Simulation summary

According to PET-OMAD-S (machine-learned potential), Y5P4Sb (R-3m) has a c44 of 71.64 GPa, a Poisson's ratio from the Hill-averaged bulk and shear moduli of 0.236, a v_L (polycrystal) of 5.524 km/s, a v_t (polycrystal) of 3.249 km/s and a θ_D from elastic constants of 376.0 K.
According to rVV10, C4H5NO4Se (P-1, No. 2) (+2.4% uniaxial strain along [010]) has a longest O–X distance (X = first-shell neighbor) of 1.635 Å.
According to MEAM (force field), L10 NiFe (remark: without LO-TO splitting) has a highest-frequency Γ mode without LO–TO splitting of 263 cm-1.
At the r²SCAN level, KAuS2 (Cmcm) shows a volume of 31.6 A^3/atom.
According to GAM, Pt3Fe4 (I4/mmm, No. 139) has a calculated bandgap of 0.00 eV.
At the r2SCAN+rVV10 level, TaSn3S2Se6 (P3m1) shows a density of states within about 0.4 eV of the Fermi energy of 0.210 states/eV per atom.
According to PBEsol, Ba2Ca2AsBiS (I4mm, No. 107) (on the lattice of Ba2Ca2SbBiS) has a harmonic average of the effective mass of holes over crystal directions of 0.219 m_0.
At the PBEsol level, InGaAsSb (P4/mmm, No. 123) (at 1.5 GPa) shows a calculated bandgap of 0.00 eV.
According to PBEsol, SrAl2O4 (P21/m) (remark: doubtful) has an average electron effective mass of 0.43 m_0.
According to PBEsol, HfZr5GaSb2 (Amm2, No. 38) has a volume of 21.2 A^3/atom.
According to PBEsol, MgCr5Te8 (F-43m, No. 216) has a magnetization M of 1.14 Bohr magnetons per atom.
At the evGW0@PBEsol level, W3MoO12 (I4mm, No. 107) (+1% biaxial strain in the (110) plane) shows a calculated bandgap of 1.38 eV.
According to HSEsol, InGa3P4 (P3m1, No. 156) (-2% biaxial strain in the (10-10) plane) has a calculated bandgap of 1.44 eV.
According to PBEsol, NiRu6Al (P4/mmm, No. 123) has a lowest zone-center optical phonon frequency (negative if imaginary) of 82.68 cm-1.
According to PBEsol+SOC, CoCu5 (Cmmm, No. 65) (at 5 GPa) has a density of states within about 0.2 eV of the Fermi energy of 0.829 states/eV per atom, a largest local magnetic moment (spin contribution) of 1.163 Bohr magnetons and a largest single-atom μ_orb (magnitude) of 0.106 Bohr magnetons.
At the r²SCAN level, Pb3ZnSTe3 (R3m, No. 160) shows a volume of 38.3 A^3/atom.
At the r²SCAN level, Ta4Nb3W (P4/mmm, No. 123) (+1.6% uniaxial strain along [100], other dimensions held) shows an average nearest-neighbor distance of 2.846 Å, a minimum first-shell distance around W of 2.819 Å and a longest W–X distance (X = first-shell neighbor) of 2.819 Å.
According to PBEsol, Mg2Zn3S4Se (I-4m2, No. 119) (remark: doubtful) has a harmonic average of the effective mass of holes over crystal directions of 0.464 m_0.
According to HSE06, Sr4As2ClBr (P-1, No. 2) (P2/m order) has a volume of 32.5 A^3/atom.
At the SOGGA11 level, Cd6S2SeTe3 (P3m1, No. 156) (-0.8% biaxial strain in the (10-10) plane) shows a volume of 33.4 A^3/atom.
According to TASK, Nb2Ta2S7Te (Pm) (on the lattice of Nb2Re2S7Te) has a density of states within about 0.4 eV of the Fermi energy of 0.550 states/eV per atom.
According to r²SCAN, FeCo4Sn5 (P4/mmm, No. 123) (remark: doubtful: two programs disagree under PBEsol) has a largest local magnetic moment (spin contribution) of 1.575 Bohr magnetons.
According to optB88-vdW, Ge4H8N2S2 (C2/c, No. 15) has an average electron effective mass of 0.62 m_0.
According to r²SCAN, Nb3PbO6 (P6322) has a volumetric mass density of 6.687 g/cc, an average nearest-neighbor distance of 2.143 Å, a unit-cell edge length a of 5.099 Å, a lattice parameter c of 12.84 Å and an average distance from the Pb site to its 6 nearest neighbors of 2.576 Å.